DFT results

We ran HISS on an interstitial H defect in the near-interface region of a SiO2/4H-SiC(11-20) stack (1.5 Å into the 4H-SiC from interface 1, bonded to 1 C + 1 Si at charge +1, bonded to 2 Si at charge -1) (remark: one site in one model; the same calculation in HSE06 missed its lab check) and found that its ε(+1/-1) − E_VBM, 4H-SiC is 2.36 eV.